WC gives SnGeSi8C10 in P1, triclinic (remark: doubtful: it includes the strain energy of another functional's geometry) an E_mix (ref. SnSi4C5 and GeSi4C5, both Cm) of 4.186 meV atom⁻¹.